DFT results

Calculations on an O atom (of a hydroxyl; neighbours Ga at 1.92 Å (which has 4 O), Ga at 1.96 Å (4 O); H at 0.967 Å; 0.97 Å from the defect) at an O vacancy holding two H (charge +2; as one H on metal and a hydroxyl; the missing O was bonded to 2 In and 1 Ga; nearest metals Ga at 1.7 Å, In at 2.0 Å, In at 2.4 Å, Ga at 3.3 Å and Zn at 3.8 Å) in a-InGaZnO4 (low density, 4.75 g/cc) with HSE06 ΔSCF on r²SCAN geometries (remark: a learned potential made the glass; without the cell's charged background, about 0.2 eV higher per unit of positive charge) yield a ΔBE(O 1s) relative to the O mean in the defect-free film of 2.56 eV.
With PBEsol ΔSCF on r²SCAN+rVV10 geometries, we obtain for an O atom (in C6H18N3O3Sn; bonded to H and O; donating an H bond to O) of the adsorbed product of the step O-Sn(NMe2)3* + O3 → O-Sn(NMe2)2(NMeCH2-OOOH)* (earlier: Sn(NMe2)4 binds at O-H and loses NMe2 as HNMe2) on silanol-terminated SiO2 (α-cristobalite, (101) face) with 4.9 single ≡Si–OH sites per nm² (surface coverage 0.61 nm⁻²) (remark: not checked against measurements; the product may have lower forms; less sure, as electrons probably drifted into a level that the hole pulls down) an O 1s binding energy minus that of O bonded to O in gaseous O3 of -2.47 eV.
With HSE06 ΔSCF on r²SCAN geometries, we obtain for an O atom (neighbours In at 2.04 Å (which has 4 O), In at 2.08 Å (6 O), In at 2.15 Å (5 O); 2.31 Å from the defect) at an O vacancy (charge 0; the missing O was bonded to 4 In; nearest metals In at 1.8 Å, In at 2.0 Å, In at 2.6 Å, In at 3.0 Å and In at 3.7 Å) in amorphous In2O3 (remark: not checked against measurements; a learned potential made the glass; it may ionize in a larger cell) a ΔBE(O 1s) relative to the O mean in the defect-free film of 0.32 eV.
Calculations on an O atom (of a hydroxyl; neighbours In at 2.17 Å (which has 5 O), In at 2.32 Å (6 O), In at 2.37 Å (6 O); H at 0.978 Å; 0.98 Å from the defect) at interstitial H (charge -1; as a hydroxyl; nearest metals In at 2.6 Å, In at 2.7 Å, In at 2.8 Å, In at 2.9 Å and In at 3.1 Å) in amorphous indium gallium oxide with an atomic In:Ga ratio of 3:1 with r²SCAN ΔSCF (remark: a learned potential made the glass; it may ionize in a larger cell; metals trap two of the electrons, and in HSE06 such forms are almost never as stable as charge +1; without the cell's charged background, about 0.2 eV higher per unit of positive charge) yield a ΔBE(O 1s) relative to the O mean in the defect-free film of 1.71 eV.
With LAK ΔSCF on r²SCAN geometries, we obtain for an O atom (of a hydroxyl; neighbours Ga at 1.92 Å (which has 5 O), In at 2.18 Å (5 O); H at 0.980 Å; 0.98 Å from the defect) at interstitial H (charge +1; as a hydroxyl; nearest metals Ga at 2.5 Å, In at 2.6 Å, Zn at 2.7 Å, Ga at 2.9 Å and Ga at 3.3 Å) in amorphous In-Ga-Zn-O (In:Ga:Zn = 1:3:2) (remark: a learned potential made the glass; without the cell's charged background, about 0.2 eV higher per unit of positive charge) a ΔBE(O 1s) relative to the O mean in the defect-free film of 1.38 eV.
Calculations on an O atom (bonded to 2 Si at 1.61 to 1.62 Å with an angle of 135°; 3.0 Å from the defect's centre; 3.1 Å into the amorphous SiO2 from the interface) at an O vacancy with added 2 F (charge 0; 0.4 Å into the amorphous SiO2 from the interface) in a stack of SiO2 on Si(001) (model 2) with PBEsol ΔSCF on HSE06 geometries (remark: atoms' shifts narrowly missed their lab check; one small model of the interface) yield a core-level shift (CLS) of O 1s from its mean binding energy inside the pristine (defect-free) amorphous SiO2 of 0.16 eV, an initial-state (IS) core-level shift ΔE_IS of O 1s, with the mean binding energy inside the defect-free amorphous SiO2 taken as zero of 0.16 eV and a total minus initial-state O 1s BE shift, both measured from the mean line inside the amorphous SiO2 with the defect absent of 0.00 eV.
With r²SCAN ΔSCF, we obtain for an O atom (bonded to 4 Al at 1.79 to 2.13 Å; 3.4 Å into the amorphous Al2O3 from the electrode's outer plane) in a stack of Mo(110)/amorphous Al2O3/Mo(110) with an excess of 6.2 O atoms nm⁻² (remark: atoms' shifts narrowly missed their lab check; one small model of the interface; the stack has a lower, rebuilt form; the shift's zero is unsure by a few tenths of an eV) an O 1s BE shift (reference: mean peak position in amorphous Al2O3, 3–5.5 Å from the metal) of 0.32 eV.
Calculations on an O atom (neighbours Ga at 1.84 Å (which has 5 O), Ga at 1.93 Å (6 O), Ga at 2.12 Å (5 O), Ga at 2.15 Å (5 O)) in amorphous Ga2O3 (quenched sample no. 1, free of defects) with LAK ΔSCF on r²SCAN geometries (remark: not checked against measurements; a learned potential made the glass) yield a ΔBE(O 1s) relative to the O mean in the defect-free film of -0.24 eV.
With LAK ΔSCF on r²SCAN geometries, we obtain for an O atom (of a hydroxyl; neighbours Ga at 1.88 Å (which has 4 O), Zn at 2.03 Å (3 O), In at 2.30 Å (6 O); H at 1.033 Å; 1.03 Å from the defect) at interstitial H (charge -1; as a hydroxyl; nearest metals Ga at 2.3 Å, Zn at 2.4 Å, Zn at 2.5 Å, Ga at 2.6 Å and In at 2.8 Å) in amorphous In-Ga-Zn-O (In:Ga:Zn = 1:1:2) (remark: a learned potential made the glass; metals trap two of the electrons, and in HSE06 such forms are almost never as stable as charge +1; includes a lasting rearrangement of the glass; without the cell's charged background, about 0.2 eV higher per unit of positive charge) a ΔBE(O 1s) relative to the O mean in the defect-free film of 1.60 eV.
Calculations on interstitial Hf in monoclinic HfO2 in P21/c (charge +4, atom: O with 4 Hf at 1.97 to 2.26 Å, 2.0 Å from the defect) with PBEsol ΔSCF on r²SCAN geometries (remark: such values missed their lab check) yield an O 1s XPS chemical shift vs. the equivalent site in the defect-free crystal of 1.78 eV and an O 1s BE shift referenced to the mean over O sites in the pristine host of 1.54 eV.
With LAK ΔSCF on r²SCAN geometries, we obtain for an O atom (neighbours In at 2.08 Å (which has 5 O), In at 2.11 Å (5 O), In at 2.11 Å (6 O)) in amorphous In-Ga-Zn-O (In:Ga:Zn = 2:1:2) (quenched sample no. 2, free of defects) (remark: not checked against measurements; a learned potential made the glass) a ΔBE(O 1s) relative to the O mean in the defect-free film of -0.62 eV.
Calculations on Ge on Hf's site in HfZrO4 in Pc (polar orthorhombic phase, Hf and Zr in alternate (001) planes, charge 0, atom: O with 1 Ge at 1.86 Å, 1 Hf at 2.22 Å and 1 Zr at 2.26 Å, 1.9 Å from the defect) with HSE06 ΔSCF on r²SCAN geometries (remark: such values missed their lab check) yield an O 1s XPS chemical shift vs. the equivalent site in the defect-free crystal of 0.28 eV and an O 1s BE shift referenced to the mean over O sites in the pristine host of 0.04 eV.
Calculations on an O atom (bonded to 2 Si at 1.61 to 1.62 Å with an angle of 130°; 6.7 Å into the amorphous SiO2 from the interface) in a stack of monoclinic HfO2(001) slab supported on non-crystalline SiO2 with HSE06 ΔSCF (remark: atoms' shifts narrowly missed their lab check; one small model of the interface; includes this model's interface dipole) yield an O 1s core-level shift (CLS) referenced to the mean binding energy within the m-HfO2 layer of 1.74 eV.
With r²SCAN ΔSCF on HSE06 geometries, we obtain for an O atom (bonded to 2 Si at 1.59 to 1.65 Å with an angle of 136°; 2.7 Å from the defect's centre; 0.6 Å into the amorphous SiO2 from the SiO2/HfO2 interface nearest the channel's upper face) at an O vacancy (charge 0; 2.7 Å into the amorphous SiO2 from the SiO2/HfO2 interface nearest the channel's upper face) in a stack of HfO2/SiO2/Si(001) (remark: atoms' shifts narrowly missed their lab check; one small model of the interface) an O 1s binding energy shift with respect to the average peak position within the amorphous SiO2 on top of the channel without the defect of -0.20 eV.
Calculations on an O atom (bonded to 2 Si at 1.61 Å with an angle of 158°; 3.4 Å from the defect's centre; 2.2 Å into the amorphous SiO2 from the interface) at interstitial H (charge +1; 4.5 Å into the amorphous SiO2 from the interface) in a stack of SiO2 on (001)-oriented Si0.75Ge0.25 strained to match the silicon lattice with HSE06 ΔSCF (remark: atoms' shifts narrowly missed their lab check; one small model of the interface; the alloy is an ordered stand-in) yield a core-level shift (CLS) of O 1s from its mean binding energy inside the pristine (defect-free) amorphous SiO2 of 0.52 eV.
Calculations on an O atom (bonded to 1 Si at 1.54 Å; 0.0 Å from the defect's centre; 0.7 Å into the amorphous SiO2 from the interface) at an O dangling bond (backed by one Si) (charge -1; 0.7 Å into the amorphous SiO2 from the interface) in a stack of amorphous SiO2 on monolayer MoS2 with HSE06 ΔSCF on HSE06+D3(BJ) geometries (remark: atoms' shifts narrowly missed their lab check; one small model of the interface) yield a core-level shift (CLS) of O 1s from its mean binding energy inside the pristine (defect-free) amorphous SiO2 of -5.29 eV.
Calculations on the Ge_Al defect in α-aluminum(III) oxide (charge +1, atom: O with 1 Ge at 1.85 Å and 3 Al at 1.89 to 2.02 Å, 1.8 Å from the defect) with HSE06 ΔSCF on r²SCAN geometries (remark: such values missed their lab check) yield an E_B(O 1s) − E_B(O 1s, perfect crystal) of 0.89 eV.
With HSE06 ΔSCF on r²SCAN geometries, we obtain for Y on Ti's site next to interstitial H in anatase TiO2 in I41/amd (charge 0, atom: O with 1 H at 0.97 Å, 2 Ti at 2.15 to 2.16 Å and 1 Y at 2.29 Å, 1.0 Å from the defect) (remark: such values missed their lab check) an E_B(O 1s) − E_B(O 1s, perfect crystal) of 1.48 eV.
Calculations on an O atom (neighbours Ga at 1.93 Å (which has 4 O), Zn at 1.96 Å (3 O), Zn at 1.97 Å (4 O), In at 2.25 Å (6 O); 2.26 Å from the defect) at an O vacancy (charge 0; the missing O was bonded to 2 In, 1 Ga and 1 Zn; nearest metals Zn at 1.8 Å, In at 1.8 Å, Ga at 2.3 Å, In at 2.6 Å and Zn at 3.3 Å) in amorphous In-Ga-Zn-O (In:Ga:Zn = 1:3:6) with LAK ΔSCF on r²SCAN geometries (remark: not checked against measurements; a learned potential made the glass; it may ionize in a larger cell) yield a ΔBE(O 1s) relative to the O mean in the defect-free film of -0.18 eV.
Calculations on an O atom (neighbours Ga at 1.91 Å (which has 4 O), Ga at 1.97 Å (5 O), In at 2.23 Å (5 O), In at 2.26 Å (5 O); 2.9 Å from the defect) at an O vacancy (charge +2; the missing O was bonded to 2 In and 1 Ga; nearest metals Ga at 1.8 Å, In at 2.5 Å, In at 2.6 Å, In at 2.9 Å and In at 3.4 Å) in amorphous indium gallium oxide with an atomic In:Ga ratio of 2:1 with LAK ΔSCF on r²SCAN geometries (remark: not checked against measurements; a learned potential made the glass; includes a lasting rearrangement of the glass; without the cell's charged background, about 0.2 eV higher per unit of positive charge) yield a ΔBE(O 1s) relative to the O mean in the defect-free film of 0.39 eV.
Calculations on the Vac_O-H_i associate in m-zirconium(IV) oxide (charge -1, on the O site with 4 Zr at 2.15 to 2.27 Å, atom: O with 4 Zr at 2.12 to 2.29 Å, 2.3 Å from the defect) with HSE06 ΔSCF on r²SCAN geometries (remark: such values missed their lab check) yield an O 1s XPS chemical shift vs. the equivalent site in the defect-free crystal of -0.46 eV and an O 1s BE shift referenced to the mean over O sites in the pristine host of -0.21 eV.
With r²SCAN ΔSCF on HSE06+D3(BJ) geometries, we obtain for an O atom (bonded to 3 Al at 1.79 to 1.83 Å; 3.0 Å from the defect's centre; 2.3 Å into the amorphous Al2O3 from the interface) at an O dangling bond (backed by one Al) (charge +1; 0.2 Å into the amorphous Al2O3 from the interface) in a stack of Al2O3 (amorphous) on MoS2 (monolayer) (remark: atoms' shifts narrowly missed their lab check; one small model of the interface; atoms move off their sites) a core-level shift (CLS) of O 1s from its mean binding energy inside the pristine (defect-free) amorphous Al2O3 of 1.41 eV.
Calculations on an O atom (bonded to C, and to 3 Ru of the surface) of intact adsorbed acetone on clean Ru(0001) (surface coverage 0.99 nm⁻²) with RPBE ΔSCF on r²SCAN+rVV10 geometries (remark: not checked against measurements) yield a core-level O 1s binding-energy shift (relative to O bonded to C in gaseous acetone, after adding the adsorbate-free surface's work function) of -1.31 eV.
Calculations on an O atom (neighbours Zn at 1.97 Å (which has 3 O), In at 2.12 Å (5 O), In at 2.23 Å (5 O), In at 2.27 Å (6 O); 2.7 Å from the defect) at an O vacancy (charge +2; the missing O was bonded to 2 In and 2 Zn; nearest metals Zn at 2.3 Å, In at 2.5 Å, In at 2.7 Å, Zn at 3.1 Å and Zn at 3.2 Å) in amorphous indium zinc oxide with an atomic In:Zn ratio of 1:1 with r²SCAN ΔSCF (remark: not checked against measurements; a learned potential made the glass; without the cell's charged background, about 0.2 eV higher per unit of positive charge) yield a ΔBE(O 1s) relative to the O mean in the defect-free film of 0.39 eV.